First-principles data

| crystal | symmetry | functional | volume per atom [Å³/atom] |
|---|---|---|---|
| tetragonal MgAu$_8$ | I4/mmm | r2SCAN | 17.4 |